Calculations on the In_Cd defect (site 2 of 5) in ordered Cd0.625Zn0.375S (space group P3m1) (1 out of 15) with hybrid DFT (HSE06) (remark: doubtful: it includes the strain energy of another functional's geometry) yield a substitutional energy of 1.3 eV. Calculations on Cu substituting for Ca in Ca2Al2O5 (space group Ima2) (1 in 8) with r2SCAN+D3(BJ) yield a substitutional energy of 6.5 eV. Calculations on the Zr_Sc defect (site 2 of 2) in GaSc2Y2N5 (space group R3m) (1 out of 6) with DFT (r2SCAN) yield a substitutional energy of -0.1 eV. With SOGGA, we obtain for the Ge_Al defect in Al2CuRu (space group Fm-3m) (1 out of 16) a substitutional energy of 1.0 eV. With r2SCAN+D3(BJ), we obtain for the Ga_Hg defect (5-fold site) in HgTeO3 (space group P-1) (1 out of 8) (remark: doubtful: it includes the strain energy of another functional's geometry) a substitutional energy of -2.1 eV. Calculations on the Au_Pd defect in PdRh2Nb (space group P4/mmm) (1 out of 8) with PET-MAD-S 1.6 (machine-learned potential) yield a substitutional energy of 0.5 eV. With hybrid DFT (HSE06), we obtain for the K_Sr defect in AuIrSr2C (space group P4/mmm) (1 out of 12) a substitutional energy of 1.7 eV. Calculations on the Sn_Ti defect (site 1 of 2) in Cr2Ti2HfN5 (space group R3m) (1 out of 8) with DFT (r2SCAN) (remark: doubtful: it includes the strain energy of another functional's geometry) yield a substitutional energy of 7.6 eV. Calculations on Si substituting for As in zinc-blende InAs (space group F-43m) (1 in 16) with DFT (r2SCAN) yield a substitutional energy of 1.7 eV. Calculations on Mg substituting for La in LaCuO3 (space group R-3c) (1 in 8) with PET-OMat-S (machine-learned potential) yield a substitutional energy of 4.8 eV. With r2SCAN+rVV10, we obtain for Mn substituting for V in Nb2VAu2 (space group I4/mmm) (1 in 5) a substitutional energy of 0.6 eV. Calculations on the Fe_Pt defect in PtTa (space group Pmma) (1 out of 16) with DFT-PBEsol yield a substitutional energy of 1.4 eV. With DFT-PBEsol, we obtain for the As_Sb defect in Al3Ti10Sb3 (space group P-62m) (1 out of 6) a substitutional energy of -1.0 eV. With hybrid DFT (HSE06), we obtain for Si substituting for Ga (site 1 of 4) in In2Ga4As5Sb (space group Pm) (1 in 8) (remark: doubtful: it includes the strain energy of another functional's geometry) a substitutional energy of 1.6 eV. Calculations on Cd substituting for Ag (2-fold site) in AgSbS2 (space group P-1) (1 in 8) with DFT (r2SCAN) yield a substitutional energy of 0.4 eV. Calculations on the Sb_P defect (site 2 of 2) in CaP2N4 (space group Cc) (1 out of 8) with N12 (remark: doubtful: it includes the strain energy of another functional's geometry) yield a substitutional energy of 4.1 eV. With DFT-PBEsol, we obtain for the Hf_W defect in 2H-WSe2 (1 out of 8) (remark: doubtful: it includes the strain energy of another functional's geometry) a substitutional energy of -0.9 eV. Calculations on the Sb_Sn defect in PtSnO4 (space group P2/m) (1 out of 4) with hybrid DFT (HSE06) (remark: doubtful: it includes the strain energy of another functional's geometry) yield a substitutional energy of 1.4 eV. With r2SCAN+rVV10, we obtain for the Cr_Si defect in D03 Fe3Si (1 out of 8) (remark: doubtful: it includes the strain energy of another functional's geometry) a substitutional energy of 1.4 eV. Calculations on the In_Si defect in Zr3SiN (space group Cmcm) (1 out of 6) with DFT (r2SCAN) yield a substitutional energy of 1.7 eV. With MACE-MPA-0 (machine-learned potential), we obtain for the Cu_Fe defect in L10 PtFe (space group P4/mmm) (1 out of 16) a substitutional energy of 0.2 eV. Calculations on the C_P defect in B4N3P (space group Amm2) (1 out of 8) with DFT (LDA) (remark: doubtful: it includes the strain energy of another functional's geometry) yield a substitutional energy of -2.8 eV. With DFT-PBEsol, we obtain for the Cl_S defect (site 4 of 4) in SnPb6S7 (space group Immm) (1 out of 14) (remark: doubtful: it relaxed to a cell whose proportions differ from the given one's by over 8%) a substitutional energy of -0.2 eV. With DFT (r2SCAN), we obtain for Te substituting for S in CdHg2S2Se (space group Cmc21) (1 in 12) a substitutional energy of 0.4 eV. Calculations on P substituting for O (next to 1 Bi) in KBa2BiO5 (space group Immm) (1 in 20) with vdW-DF-C09 (remark: doubtful: it includes the strain energy of another functional's geometry) yield a substitutional energy of 4.7 eV. Calculations on the Ca_Sn defect in Cu3Au-type SnPt3 (1 out of 8) with DFT-PBEsol yield a substitutional energy of -0.8 eV. Calculations on Sb substituting for Y in YB6 (space group Pm-3m) (1 in 8) with DFT-PBEsol yield a substitutional energy of 6.5 eV. With BEEF-vdW, we obtain for the N_C defect in Si7C (space group I-42m) (1 out of 8) (remark: doubtful: it includes the strain energy of another functional's geometry) a substitutional energy of 0.3 eV. Calculations on the P_S defect in AgSbS (space group Pnma) (1 out of 8) with PBEsol+D3(BJ) (remark: doubtful: it includes the strain energy of another functional's geometry) yield a substitutional energy of 1.2 eV. Calculations on a vanadium-on-Ti substitution in r-Al2Ti (1 out of 8) with DFT-PBEsol yield a substitutional energy of 0.8 eV. With TM, we obtain for Rh substituting for Zr in monoclinic ZrO2 (space group P21/c) (1 in 8) (remark: doubtful: it includes the strain energy of another functional's geometry) a substitutional energy of 9.6 eV. Calculations on the Ni_Zn defect (14-fold site) in SnGaZn2Pd4 (space group P4/mmm) (1 out of 8) with DFT-PBEsol yield a substitutional energy of 0.4 eV.